Compound, System, Theory, Remark, Arrhenius activation energy of desorption of the gaseous product (250 °C) [eV], Log10 of the rate constant of desorption of the gaseous product in s⁻¹ (250 °C)
OH-terminated amorphous SiO2 (4.1 OH nm⁻²), "reaction [C4H10O3P]* + Ru(chd)(CO)3 → [C4H10O3P]Ru(chd)(CO)2* + CO (Ru(chd)(CO)3 = tricarbonyl(1,3-cyclohexadiene)ruthenium) at a full inhibitor layer of butylphosphonic acid (bound by BuPO3H2 + OH* → PC4H10O3* + H2O; 3.4 per nm²), cell footprint 1.45 nm², gas pressure set to 10 Pa", transition-state theory on optB88-vdW//r2SCAN+rVV10, not checked against measurements; one patch of a glass that a learned potential made; the slab has a lower form; with estimated vibrations, 0.28, 10.8